According to r²SCAN, BaTi2F10 [C2/c] has a ΔE(VB1–VB2) of 0.00 eV.